Calculated properties

1. amorphous In-Zn oxide (In:Zn = 5:1), Zn atom (bonded to 5 O; 2.87 Å from the defect) at an O vacancy with one H 3.7 Å away (charge -1; as H on metal; the missing O was bonded to 3 In; the metals nearest to the vacant site are In at 1.9 Å, In at 2.0 Å, In at 2.4 Å, In at 2.7 Å and Zn at 4.0 Å): r2SCAN meta-GGA (remark: such values missed their lab check; a learned potential made the glass; the structure isn't a minimum in HSE06; it may ionize in a larger cell; metals trap two of the electrons, and in HSE06 such forms are almost never as stable as charge +1) ⁶⁷Zn C_Q 33.9 MHz, ηQ 0.70
2. amorphous In-Zn oxide (In:Zn = 1:5), Zn atom (bonded to 4 O; 3.83 Å from the defect) at interstitial H (charge -1; as a hydroxyl; nearest metals Zn at 2.3 Å, Zn at 2.3 Å, Zn at 2.6 Å, In at 2.6 Å and In at 2.6 Å): HSE06 on r2SCAN geometries (remark: such values missed their lab check; a learned potential made the glass; metals trap two of the electrons, and in HSE06 such forms are almost never as stable as charge +1) ⁶⁷Zn C_Q -14.9 MHz
3. amorphous Ga-Zn oxide (Ga:Zn = 1:5), Zn atom (bonded to 4 O; 3.41 Å from the defect) at an O vacancy holding one H (charge +1; as H on metal; the missing O was bonded to 1 Ga and 3 Zn; nearest metals Zn at 1.7 Å, Zn at 2.1 Å, Zn at 2.2 Å, Ga at 3.0 Å and Zn at 3.4 Å): r2SCAN meta-GGA (remark: such values missed their lab check; a learned potential made the glass) ⁶⁷Zn C_Q 19.4 MHz, ηQ 0.30
4. amorphous gallium-zinc oxide (2:1 Ga:Zn), Zn atom (bonded to 5 O; 3.81 Å from the defect) at interstitial H (charge +1; as a hydroxyl; nearest metals Ga at 2.4 Å, Zn at 2.5 Å, Ga at 2.5 Å, Ga at 2.6 Å and Zn at 3.3 Å): LAK on r2SCAN geometries (remark: such values missed their lab check; a learned potential made the glass) ⁶⁷Zn C_Q -23.5 MHz
5. amorphous InGaZnO4 quenched at 270 K/ps, Zn atom (neighbours O at 1.93, 1.96, 2.17 and 2.38 Å; H at 1.66 Å; nearest metal In at 2.65 Å; 1.66 Å from the defect) at an O vacancy with one H 3.0 Å away (charge -1; as H on metal; the missing O was bonded to 1 In, 1 Ga and 1 Zn; the metals nearest to the vacant site are Zn at 1.6 Å, In at 2.0 Å, Ga at 2.5 Å, Zn at 3.1 Å and Zn at 3.5 Å): LAK on r2SCAN geometries (remark: such values missed their lab check; a learned potential made the glass; it may ionize in a larger cell; metals trap two of the electrons, and in HSE06 such forms are almost never as stable as charge +1; includes a lasting rearrangement of the glass) ⁶⁷Zn C_Q 44.7 MHz, ηQ 0.36
6. amorphous gallium-zinc oxide (1:2 Ga:Zn), Zn atom (bonded to 4 O and 1 H; to 4 O without the defect; 1.82 Å from the defect) at an O vacancy holding one H (charge -1; as H on metal; the missing O was bonded to 4 Zn; nearest metals Zn at 1.8 Å, Zn at 1.8 Å, Zn at 2.0 Å, Zn at 2.2 Å and Ga at 3.1 Å): LAK on r2SCAN geometries (remark: such values missed their lab check; a learned potential made the glass; it may ionize in a larger cell; metals trap two of the electrons, and in HSE06 such forms are almost never as stable as charge +1) ⁶⁷Zn C_Q -13.2 MHz
7. amorphous In-Zn oxide (In:Zn = 1:2), Zn atom (bonded to 5 O at 1.95 to 2.46 Å), defect-free, quenched sample 3: r2SCAN with semicore states (remark: such values missed their lab check; a learned potential made the glass) ⁶⁷Zn C_Q 30.6 MHz
8. amorphous indium-zinc oxide (1:3 In:Zn), Zn atom (with a share of the trapped electrons; neighbours O at 1.90 and 2.05 Å; nearest metal Zn at 2.45 Å; 1.75 Å from the defect) at an O vacancy (charge 0; the missing O was bonded to 1 In and 3 Zn; nearest metals Zn at 1.8 Å, Zn at 1.9 Å, In at 2.2 Å, Zn at 2.8 Å and Zn at 3.4 Å): LAK on r2SCAN geometries (remark: such values missed their lab check; a learned potential made the glass) ⁶⁷Zn C_Q 40.7 MHz, ηQ 0.70
9. amorphous 2:1:3 indium-gallium-zinc oxide, Zn atom (bonded to 5 O at 2.04 to 2.16 Å), defect-free, quenched sample 6: r2SCAN with semicore states (remark: such values missed their lab check; a learned potential made the glass) ⁶⁷Zn C_Q 18.1 MHz
10. amorphous gallium-zinc oxide (1:1 Ga:Zn), Zn atom (bonded to 5 O at 1.94 to 2.16 Å), defect-free, quenched sample 8: r2SCAN with semicore states (remark: such values missed their lab check; a learned potential made the glass) ⁶⁷Zn C_Q 19.8 MHz
11. amorphous indium-zinc oxide (1:1 In:Zn), Zn atom (bonded to 4 O; 2.53 Å from the defect) at an O vacancy holding two H (charge 0; as two H on metals; the missing O was bonded to 3 In; nearest metals In at 1.9 Å, In at 2.3 Å, In at 2.4 Å, Zn at 3.2 Å and Zn at 3.3 Å): LAK on r2SCAN geometries (remark: such values missed their lab check; a learned potential made the glass; includes a lasting rearrangement of the glass) ⁶⁷Zn C_Q 21.2 MHz